First-principles data

According to r2SCAN+U+rVV10, KAg2VCl6 (R3) has a magnetisation μ0M of 0.095 T.
According to r2SCAN, FeRh4Cu (P4/mmm) has a logarithmic volume derivative of the magnetic moment of 0.78 and a bulk modulus (K) of 229 GPa.
At the HSE06 level, BiGa2AlSe6 (C2/c) shows a calculated band gap of 2.17 eV.
According to r2SCAN, YFe4Ga8 (I4/mmm) has a free-carrier plasma frequency of 2.89 eV, a root-mean-square Fermi velocity of 3.43 ×10⁵ m/s, a bulk resistivity × electron mean free path of 21.8 ×10⁻¹⁶ Ω m², an ωp,min of 2.87 eV, a plasma frequency along the direction where it is highest of 2.94 eV and a ρλ along the most favorable axis of 21.2 ×10⁻¹⁶ Ω m².
At the r2SCAN level, YRhB4 (Pbam) shows an imaginary part of the interband dielectric function at 3 eV of 14 and an imaginary part of the interband dielectric function at 5 eV of 9.4.
According to r2SCAN+rVV10, Cs8OCl3F3 (R-3m) has an average atomic basin volume of cesium from Bader analysis of 37.8 Å^3, an average atomic basin volume of oxygen from Bader analysis of 19.3 Å^3, an average atomic basin volume of chlorine from Bader analysis of 37.5 Å^3 and an average atomic basin volume of fluorine from Bader analysis of 18.2 Å^3.
According to r2SCAN, NbFe4Zn (F-43m) has an average net Bader charge per Nb atom of 1.01 e, an average net Bader charge per Fe atom of -0.27 e and an average net Bader charge per Zn atom of 0.06 e.
At the r2SCAN level, Hf5Zr5Ga6 (Amm2) shows a total spin moment M_spin with spin–orbit coupling (SOC) of 1.72 μB per formula unit.
According to r2SCAN+rVV10, NbBr3F6 (P-1) has an average atomic basin volume of niobium from Bader analysis of 8.5 Å^3, an average atomic basin volume of bromine from Bader analysis of 30.2 Å^3 and an average atomic basin volume of fluorine from Bader analysis of 15.8 Å^3.
According to r2SCAN+rVV10, K2Hg3Sn2S8 (Aea2) has a calculated band gap of 1.55 eV. Measurements on it find a band gap of 2.39 eV (α, orthorhombic).
At the r2SCAN level, PtCu2Al6 (Immm) shows an optical dielectric constant (real part, 633 nm) of -9.1 and a dielectric loss factor ε″ at 633 nm wavelength of 3.9.
At the r2SCAN level, Zr2ZnGe (P21/m) shows an absolute value of the nuclear quadrupole coupling constant of germanium of 8.97 MHz and a frequency of the uppermost Ge NQR line of 1.42 MHz.
According to r2SCAN, Ca2Mg3Zn4 (Cmce) has a Vzz(Ca) of 1.51 ×10²¹ V/m², a η of the EFG at Ca of 0.07, an absolute value of the nuclear quadrupole coupling constant of calcium of 1.49 MHz and a frequency of the uppermost Ca NQR line of 0.318 MHz.
According to r2SCAN+U, NiAlCrO4 (P41) has an average atomic basin volume of nickel from Bader analysis of 10.7 Å^3, an average atomic basin volume of aluminum from Bader analysis of 3.2 Å^3, an average atomic basin volume of chromium from Bader analysis of 7.6 Å^3 and an average atomic basin volume of oxygen from Bader analysis of 11.9 Å^3.
According to r2SCAN, BaZn2Ga2 (P4/nmm) has an average net Bader charge per Ba atom of 1.21 e, an average net Bader charge per Zn atom of -0.23 e and an average net Bader charge per Ga atom of -0.37 e.
At the r2SCAN level, SrPt2Al (Pnma) shows an absolute value of the nuclear quadrupole coupling constant of aluminum of 5.01 MHz and a frequency of the uppermost Al NQR line of 1.46 MHz.
According to r2SCAN, CuPtIrS4 (Imma) has an average atomic basin volume of copper from Bader analysis of 14.7 Å^3, an average atomic basin volume of platinum from Bader analysis of 15.6 Å^3, an average atomic basin volume of iridium from Bader analysis of 15.3 Å^3 and an average atomic basin volume of sulfur from Bader analysis of 19.1 Å^3.
At the r2SCAN level, YPt3Zn2 (P6/mmm) shows an imaginary part of the interband dielectric function at 3 eV of 7.2 and an imaginary part of the interband dielectric function at 5 eV of 6.5.
According to HSE06, PbMn(SeO4)2 (R32) has a calculated band gap of 4.19 eV.
At the r2SCAN level, half-Heusler TmNiBi shows a m*_DOS (electrons) of 2.8 m_e, a conduction band effective density of states Nc at 300 K of 1.2e+20 cm⁻³, an energy separation to the next conduction band of 1.59 eV, an effective hole mass of 0.25 m_e, an effective hole mass for density of states calculations of 0.78 m_e and a Nv at 300 K of 1.7e+19 cm⁻³.
At the r2SCAN level, Hf2TaFe3 (P4/mmm) shows an average net Bader charge per Hf atom of 1.26 e, an average net Bader charge per Ta atom of 0.82 e and an average net Bader charge per Fe atom of -1.12 e.
At the HSE06 level, InGaS2 (C2/c) shows a calculated minimum direct band gap of 1.32 eV and a calculated band gap with SOC of 0.94 eV.
According to r2SCAN+U, Rb3MnO3 (P21/c) has a ΔE_hull of 0.0 meV per atom and a mass per unit volume of 4.19 g/cc.
At the r2SCAN+U+rVV10 level, RbNaFe2Cl8 (C2/m) shows a total magnetic moment per atom of 0.00 μ_B/atom.